Calculated properties

Bi2Pd4Sr3Sb2 (P-3m1) / rev-vdW-DF2 / DOS within ~0.4 eV of EF: 0.350 states/eV per atom
Ag5MgSr (I-4m2), neutral H in an interstitial position, cell size N_atoms = 28 / BEEF-vdW / DOS within ~0.4 eV of EF: 0.350 states/eV per atom
V3B2 (P4/mbm), Cu substituting for V (6-fold site), 16.7% Cu / HSE06 / DOS within ~0.4 eV of EF: 0.365 states/eV per atom
PtRhV6 (Pm-3) / MS0 / DOS within ~0.4 eV of EF: 0.971 states/eV per atom